orthorhombic La<sub>3</sub>SbN<sub>2</sub> (No. 59); r2SCAN+rVV10; heat of formation: -1.58 eV atom⁻¹
triclinic Cu<sub>3</sub>Li<sub>2</sub> (No. 2); r2SCAN+rVV10; magnetic moment per atom: 0.00 μB/atom